Relaxed structures from a DFT study of acetylacetone (enol) adsorbed on fluorinated bixbyite In2O3(111), with 10.1 F per nm²

They can include metastable forms and reference structures, such as a clean host or a free molecule. Learned potentials proposed many of the starting structures, and made any amorphous part.

A slab (C5F18H8In48O65), relaxed in r2SCAN+rVV10 with the first 40 atoms held:
144
Lattice="14.3236 0 0 -7.1618 12.4046 0 0 0 30" pbc="T T F"
O -0.072 6.263 5
O 1.769 9.211 5
O -1.705 9.331 5
O 3.417 6.011 5.369
O -3.668 6.436 5.37
O 0.243 12.359 5.369
O 10.505 0.03 5.508
O 8.788 2.981 5.468
O 1.933 3.287 5.507
O 5.347 3.3 5.468
O 7.343 6.12 5.468
O 9.039 9.083 5.508
In -0.003 8.268 5.784
In 6.966 1.944 5.857
In 9.152 5.06 5.857
In 5.36 5.396 5.857
In -1.804 5.543 5.966
In 3.259 8.071 5.965
In -1.462 11.191 5.966
In 10.611 2.016 6.104
In 3.6 2.203 6.105
In 1.517 5.307 6.093
In 7.268 8.181 6.105
In -3.327 8.433 6.094
In 1.802 11.065 6.093
In 0.326 2.225 6.333
In -5.4 11.005 6.333
In 5.066 11.575 6.333
O 1.904 0.682 6.372
O 12.775 1.308 6.37
O 6.798 10.41 6.373
O 5.116 0.781 6.595
O 11.085 4.04 6.595
O 5.277 7.579 6.595
O -0.346 4.232 6.854
O 3.665 9.989 6.854
O -3.326 10.585 6.854
O 1.596 7.308 7.069
O -1.633 7.364 7.07
O 0.03 10.133 7.069
O 7.237 2.208 7.921
O 5.421 5.045 7.941
O 8.801 5.151 7.925
O 10.559 1.82 8.215
O 3.438 2.38 8.22
O 7.46 8.166 8.235
O 1.985 11.615 8.342
O 1.909 4.909 8.384
O -3.929 8.287 8.367
O 0.306 2.005 8.494
O -5.607 11.114 8.47
O 5.315 11.677 8.468
In 5.361 1.289 8.749
In 2.051 0.821 8.805
In 12.586 1.349 8.787
In 10.518 4.035 8.763
In 5.61 7.078 8.801
In 6.862 10.186 8.827
In 7.153 4.082 8.946
In 0.022 4.176 9.011
In -3.585 10.297 8.984
In 3.559 10.325 8.973
In 8.738 1.156 9.091
In 8.926 6.941 9.15
In 1.759 6.989 9.114
In -2.068 7.392 9.122
In 0.253 10.485 9.138
In 3.763 4.283 9.18
O 5.176 9.039 9.515
O -3.226 12.338 9.489
O -1.932 3.405 9.568
O -0.29 6.315 9.595
O -1.591 9.481 9.565
O 6.87 0.107 9.653
O 3.802 6.461 9.741
O 1.817 9.053 9.722
O 10.789 5.919 9.775
O 5.473 3.105 9.918
O 8.913 3.239 9.945
O 7.088 5.894 9.976
O 1.721 0.706 10.857
O 12.738 0.929 10.89
O 7.163 10.431 10.955
O 3.72 10.782 11.044
O 9.099 0.836 11.158
O 0.197 4.047 11.194
O 8.81 7.537 11.21
O -3.824 10.201 11.15
O 3.291 4.152 11.308
F 1.696 6.521 11.291
O -2.022 7.482 11.507
O 0.161 10.561 11.527
F 5.816 7.398 11.606
In -1.574 2.95 11.694
In -1.732 9.514 11.736
In -3.659 12.33 11.701
In 0.072 -0.001 11.825
In -0.352 6.186 11.789
In 5.335 9.49 11.758
In 7.184 0.208 11.864
In 3.781 6.402 11.902
In 1.993 9.564 11.912
O 5.286 1.011 11.986
In 4.974 3.046 11.995
In 10.539 6.461 11.953
In 10.913 0.185 12.075
In 9.146 2.914 12.062
F 7.068 3.555 12.068
In 7.411 5.949 12.072
In 8.783 9.401 12.159
F -2.157 4.964 12.344
O 9.261 4.958 12.443
O 3.605 8.415 12.457
O 11.046 2.216 12.641
F 5.362 5.151 12.628
F 0.283 8.181 12.57
In 1.691 3.712 12.683
F 2.975 1.948 12.769
F 0.048 1.992 12.928
F -2.209 11.027 13.044
F -5.454 11.451 13.008
F 5.539 11.632 12.982
F 6.959 9.218 13.198
F 2.367 11.305 13.211
F 7.956 1.547 13.347
F -4.058 8.257 13.257
F 0.255 5.166 13.515
F 2.806 5.491 13.492
F 7.351 6.535 13.964
H 3.685 2.802 14.417
O 4.696 2.961 14.385
O 2.276 3.284 14.82
H 6.653 4.994 14.964
H 7.006 3.281 15.28
C 4.963 3.802 15.39
C 6.382 4.122 15.585
C 2.572 4.125 15.743
H 1.2 5.691 15.652
C 3.918 4.312 16.128
C 1.481 4.912 16.366
H 0.602 4.283 16.511
H 6.578 4.398 16.619
H 4.146 4.978 16.947
H 1.788 5.373 17.301

A slab (C5F18H8In48O65), relaxed in r2SCAN+rVV10 with the first 40 atoms held:
144
Lattice="14.3236 0 0 -7.1618 12.4046 0 0 0 30" pbc="T T F"
O -0.072 6.263 5
O 1.769 9.211 5
O -1.705 9.331 5
O 3.417 6.011 5.369
O -3.668 6.436 5.37
O 0.243 12.359 5.369
O 10.505 0.03 5.508
O 8.788 2.981 5.468
O 1.933 3.287 5.507
O 5.347 3.3 5.468
O 7.343 6.12 5.468
O 9.039 9.083 5.508
In -0.003 8.268 5.784
In 6.966 1.944 5.857
In 9.152 5.06 5.857
In 5.36 5.396 5.857
In -1.804 5.543 5.966
In 3.259 8.071 5.965
In -1.462 11.191 5.966
In 10.611 2.016 6.104
In 3.6 2.203 6.105
In 1.517 5.307 6.093
In 7.268 8.181 6.105
In -3.327 8.433 6.094
In 1.802 11.065 6.093
In 0.326 2.225 6.333
In -5.4 11.005 6.333
In 5.066 11.575 6.333
O 1.904 0.682 6.372
O 12.775 1.308 6.37
O 6.798 10.41 6.373
O 5.116 0.781 6.595
O 11.085 4.04 6.595
O 5.277 7.579 6.595
O -0.346 4.232 6.854
O 3.665 9.989 6.854
O -3.326 10.585 6.854
O 1.596 7.308 7.069
O -1.633 7.364 7.07
O 0.03 10.133 7.069
O 7.233 2.203 7.925
O 5.428 5.044 7.944
O 8.792 5.143 7.925
O 10.554 1.81 8.209
O 3.438 2.377 8.22
O 7.462 8.175 8.233
O 1.981 11.608 8.349
O 1.917 4.907 8.383
O -3.93 8.287 8.354
O 0.308 2.001 8.501
O -5.611 11.14 8.484
O 5.311 11.678 8.467
In 2.053 0.84 8.842
In 5.35 1.298 8.762
In 12.58 1.351 8.78
In 10.507 4.035 8.757
In 5.614 7.082 8.807
In 6.864 10.194 8.826
In 7.144 4.067 8.98
In 0.01 4.189 8.985
In -3.59 10.291 8.976
In 3.56 10.323 8.973
In 8.734 1.152 9.094
In 8.925 6.937 9.137
In 1.773 6.983 9.117
In -2.067 7.393 9.116
In 0.255 10.475 9.137
In 3.789 4.278 9.173
O -1.946 3.405 9.549
O 5.184 9.049 9.517
O -3.24 12.326 9.488
O 6.852 0.096 9.649
O -0.28 6.334 9.595
O -1.593 9.478 9.564
O 1.821 9.046 9.731
O 10.797 5.924 9.761
O 3.806 6.473 9.752
O 8.92 3.224 9.942
O 5.473 3.085 9.958
O 7.09 5.903 9.969
O 12.75 0.938 10.883
O 1.783 0.842 10.952
O 7.178 10.467 10.954
O 3.724 10.778 11.047
O 0.153 4.053 11.133
O -3.829 10.179 11.145
O 9.083 0.819 11.159
O 8.82 7.553 11.186
O 3.327 4.146 11.26
F 1.704 6.446 11.317
O -2.02 7.478 11.509
O 0.16 10.557 11.529
F 5.839 7.431 11.597
In -1.603 2.956 11.677
In -1.722 9.501 11.733
In -3.651 12.272 11.695
In 0.092 0.032 11.825
In 7.132 0.207 11.833
In -0.36 6.183 11.787
In 5.337 9.502 11.757
In 3.784 6.392 11.92
In 10.537 6.474 11.94
In 1.998 9.567 11.918
O 5.213 1.005 11.986
F 7.078 3.572 11.996
In 10.905 0.183 12.076
In 9.133 2.913 12.068
In 4.952 3.055 12.12
In 7.42 5.951 12.064
In 8.768 9.39 12.166
F -2.15 4.967 12.356
O 9.275 4.963 12.383
In 1.683 3.732 12.517
F 0.297 8.164 12.548
O 3.602 8.4 12.459
O 11.031 2.212 12.636
F 5.392 5.207 12.616
F 0.041 2.035 12.917
F -2.202 11.004 13.045
F -5.432 11.459 12.998
F 5.549 11.668 12.976
F 2.962 2.251 13.149
F 6.942 9.28 13.207
F 2.396 11.285 13.225
F 7.894 1.515 13.304
F -4.06 8.262 13.258
F 0.3 5.098 13.474
F 2.854 5.308 13.503
F 7.497 6.675 13.905
O 5.516 3.016 14.262
H 7.158 3.188 14.357
O 7.919 3.703 14.754
C 5.166 3.59 15.353
H 3.182 4.31 15.365
H 3.317 2.553 15.517
C 3.755 3.5 15.826
C 7.439 4.394 15.758
H 8.63 6.09 15.769
C 6.108 4.298 16.119
C 8.426 5.251 16.443
H 9.358 4.706 16.599
H 3.7 3.618 16.907
H 5.775 4.815 17.007
H 8.043 5.632 17.386

A slab (C5F18H8In48O65), relaxed in r2SCAN+rVV10 with the first 40 atoms held:
144
Lattice="14.3236 0 0 -7.1618 12.4046 0 0 0 30" pbc="T T F"
O -0.072 6.263 5
O 1.769 9.211 5
O -1.705 9.331 5
O 3.417 6.011 5.369
O -3.668 6.436 5.37
O 0.243 12.359 5.369
O 10.505 0.03 5.508
O 8.788 2.981 5.468
O 1.933 3.287 5.507
O 5.347 3.3 5.468
O 7.343 6.12 5.468
O 9.039 9.083 5.508
In -0.003 8.268 5.784
In 6.966 1.944 5.857
In 9.152 5.06 5.857
In 5.36 5.396 5.857
In -1.804 5.543 5.966
In 3.259 8.071 5.965
In -1.462 11.191 5.966
In 10.611 2.016 6.104
In 3.6 2.203 6.105
In 1.517 5.307 6.093
In 7.268 8.181 6.105
In -3.327 8.433 6.094
In 1.802 11.065 6.093
In 0.326 2.225 6.333
In -5.4 11.005 6.333
In 5.066 11.575 6.333
O 1.904 0.682 6.372
O 12.775 1.308 6.37
O 6.798 10.41 6.373
O 5.116 0.781 6.595
O 11.085 4.04 6.595
O 5.277 7.579 6.595
O -0.346 4.232 6.854
O 3.665 9.989 6.854
O -3.326 10.585 6.854
O 1.596 7.308 7.069
O -1.633 7.364 7.07
O 0.03 10.133 7.069
O 7.234 2.202 7.923
O 5.427 5.045 7.943
O 8.796 5.146 7.924
O 10.555 1.811 8.209
O 3.441 2.377 8.219
O 7.461 8.175 8.235
O 1.98 11.606 8.346
O 1.916 4.909 8.377
O -3.928 8.285 8.354
O 0.31 2.001 8.499
O -5.612 11.139 8.481
O 5.308 11.677 8.468
In 2.055 0.838 8.839
In 5.356 1.293 8.761
In 12.583 1.35 8.779
In 10.514 4.037 8.754
In 5.611 7.084 8.808
In 6.862 10.194 8.826
In 7.147 4.071 8.968
In 0.014 4.187 8.988
In -3.591 10.293 8.975
In 3.557 10.323 8.976
In 8.735 1.149 9.088
In 8.928 6.939 9.138
In 1.771 6.985 9.118
In -2.066 7.393 9.12
In 0.25 10.48 9.14
In 3.784 4.281 9.166
O -1.942 3.404 9.55
O 5.179 9.05 9.516
O -3.234 12.33 9.492
O -0.279 6.331 9.597
O -1.593 9.481 9.568
O 6.859 0.1 9.662
O 1.812 9.05 9.737
O 10.795 5.922 9.77
O 3.802 6.474 9.752
O 5.479 3.086 9.948
O 8.921 3.229 9.934
O 7.093 5.901 9.963
O 1.778 0.823 10.94
O 12.753 0.931 10.88
O 7.172 10.459 10.954
O 9.096 0.814 11.147
O 0.165 4.047 11.137
O -3.843 10.181 11.129
O 3.717 10.771 11.055
O 3.321 4.148 11.25
O 8.819 7.543 11.193
F 1.704 6.444 11.32
O -2.019 7.479 11.511
F 5.83 7.421 11.591
O 0.147 10.563 11.556
In -1.589 2.952 11.677
In -1.74 9.507 11.736
In -3.65 12.282 11.7
In 0.093 0.024 11.826
In -0.358 6.181 11.79
In 5.333 9.492 11.757
In 7.164 0.217 11.861
In 3.773 6.381 11.929
In 1.989 9.565 11.924
O 5.238 1.002 12.008
In 9.15 2.922 12.044
F 7.086 3.59 12.008
In 10.539 6.47 11.954
In 10.913 0.183 12.071
In 4.962 3.069 12.082
In 7.423 5.949 12.054
In 8.768 9.39 12.162
F -2.146 4.965 12.352
O 9.277 4.96 12.426
In 1.693 3.721 12.535
O 3.594 8.393 12.463
O 11.043 2.212 12.628
F 5.389 5.199 12.604
F 0.304 8.159 12.553
F 0.04 2.024 12.918
F -2.27 10.999 13.042
F -5.44 11.453 12.998
F 5.546 11.661 12.979
F 2.948 2.195 13.095
F -4.048 8.274 13.246
F 6.94 9.26 13.201
F 2.381 11.3 13.231
F 7.986 1.575 13.307
F 0.308 5.1 13.473
F 2.879 5.263 13.525
F 7.465 6.636 13.91
O 5.33 2.768 14.212
H 5.632 1.159 14.396
O 6.104 0.456 14.926
H 6.426 5.304 15.021
H 4.697 5.053 15.223
C 5.837 3.272 15.27
C 5.675 4.714 15.566
C 6.694 1.073 15.925
C 6.546 2.425 16.154
H 1.178 12.195 16.156
H 5.803 4.913 16.628
C 7.523 0.181 16.768
H 7.006 2.856 17.03
H -0.23 11.729 17.097
H 7.932 0.704 17.628

A slab (C5F18H8In48O65), relaxed in r2SCAN+rVV10 with the first 40 atoms held:
144
Lattice="14.3236 0 0 -7.1618 12.4046 0 0 0 30" pbc="T T F"
O -0.072 6.263 5
O 1.769 9.211 5
O -1.705 9.331 5
O 3.417 6.011 5.369
O -3.668 6.436 5.37
O 0.243 12.359 5.369
O 10.505 0.03 5.508
O 8.788 2.981 5.468
O 1.933 3.287 5.507
O 5.347 3.3 5.468
O 7.343 6.12 5.468
O 9.039 9.083 5.508
In -0.003 8.268 5.784
In 6.966 1.944 5.857
In 9.152 5.06 5.857
In 5.36 5.396 5.857
In -1.804 5.543 5.966
In 3.259 8.071 5.965
In -1.462 11.191 5.966
In 10.611 2.016 6.104
In 3.6 2.203 6.105
In 1.517 5.307 6.093
In 7.268 8.181 6.105
In -3.327 8.433 6.094
In 1.802 11.065 6.093
In 0.326 2.225 6.333
In -5.4 11.005 6.333
In 5.066 11.575 6.333
O 1.904 0.682 6.372
O 12.775 1.308 6.37
O 6.798 10.41 6.373
O 5.116 0.781 6.595
O 11.085 4.04 6.595
O 5.277 7.579 6.595
O -0.346 4.232 6.854
O 3.665 9.989 6.854
O -3.326 10.585 6.854
O 1.596 7.308 7.069
O -1.633 7.364 7.07
O 0.03 10.133 7.069
O 7.238 2.197 7.916
O 5.432 5.051 7.933
O 8.794 5.142 7.924
O 10.555 1.81 8.215
O 3.436 2.374 8.215
O 7.467 8.166 8.242
O 1.978 11.608 8.345
O 1.893 4.911 8.37
O -3.943 8.288 8.354
O 0.319 1.988 8.505
O -5.606 11.143 8.489
O 5.312 11.681 8.474
In 5.356 1.287 8.729
In 12.584 1.353 8.811
In 10.53 4.035 8.781
In 5.617 7.086 8.803
In 6.869 10.195 8.824
In 2.062 0.838 8.857
In 7.159 4.076 8.938
In 0.001 4.165 9.008
In -3.581 10.282 8.973
In 3.561 10.319 8.968
In 8.734 1.151 9.087
In 3.768 4.302 9.116
In 1.761 6.99 9.11
In -2.099 7.376 9.121
In 0.253 10.484 9.136
In 8.928 6.928 9.171
O 5.194 9.049 9.528
O -3.219 12.318 9.488
O -1.931 3.374 9.579
O -0.293 6.326 9.579
O -1.583 9.465 9.561
O 6.839 0.107 9.659
O 3.801 6.486 9.729
O 1.819 9.054 9.723
O 10.765 5.926 9.77
O 5.471 3.094 9.891
O 8.904 3.227 9.94
O 7.075 5.885 9.98
O 12.799 0.937 10.921
O 1.846 0.841 10.98
O 7.194 10.456 10.954
O 3.731 10.77 11.037
O 9.068 0.799 11.146
O -3.818 10.157 11.138
O 0.187 4.024 11.167
O 3.282 4.183 11.192
O 8.815 7.51 11.239
F 1.697 6.502 11.299
O -2.063 7.486 11.524
O 0.173 10.582 11.52
F 5.805 7.38 11.623
In -0.375 6.206 11.734
In -1.684 9.487 11.727
In -3.607 12.23 11.683
In 0.138 0.016 11.831
In -1.545 2.92 11.81
In 5.34 9.488 11.759
In 7.135 0.225 11.853
In 4.912 3.071 11.945
In 3.778 6.392 11.909
In 1.999 9.571 11.909
In 9.11 2.885 12.046
F -2.181 4.954 11.977
In 10.907 0.161 12.055
O 5.212 1.04 12.051
F 7.023 3.498 12.053
In 7.392 5.912 12.074
In 10.521 6.469 12.086
In 8.765 9.383 12.156
O 9.228 4.922 12.449
O 3.598 8.404 12.45
F 0.261 8.207 12.513
O 10.991 2.163 12.595
In 1.706 3.79 12.567
F 5.341 5.107 12.639
F 0.201 1.972 12.94
F -2.174 11.02 13.015
F -5.415 11.437 13.008
F 5.563 11.65 12.979
F 6.932 9.244 13.197
F 2.413 11.274 13.228
F 7.935 1.505 13.343
F 3.176 2.508 13.277
F -4.127 8.315 13.322
F 0.291 5.236 13.443
F 2.842 5.357 13.499
F 7.382 6.601 13.928
H -2.206 5.041 14.096
O -1.719 3.665 14.201
O -2.844 5.838 14.313
H 12.708 1.272 14.952
C 11.858 3.222 15.124
H 8.91 6.418 15.14
C 10.735 5.377 15.323
H 10.992 1.305 15.447
C 11.964 1.796 15.547
C 10.93 4.088 15.763
C 9.738 6.315 15.857
H -4.143 7.306 15.971
H 12.24 1.741 16.603
H 10.331 3.719 16.583
H 9.334 5.962 16.803
